Task: estimate the LAK on r2SCAN geometries result for the 3C polytype of SiC (F-43m) in which vanadium substitutes for 1.56% of the silicon atoms (7.6×10²⁰ dopants per cm³) (periodic dopant array, charge state q = 0, cell fixed to the undoped r2SCAN lattice, local symmetry -42m, no SOC) (remark: not checked against measurements; another form is close in energy, and other methods may prefer it).
Answer: calculated mean E − E_VBM of the lowest majority-spin V d level in the gap 1.20 eV, calculated bottom of the lowest majority-spin V d level in the gap (above the valence band edge) 1.14 eV, calculated top of the lowest in-gap V d level in the majority-spin channel, above the VBM 1.25 eV, filling of the lowest majority-spin V d level in the gap 100 % and share on V of the lowest majority-spin V d level in the gap 82 %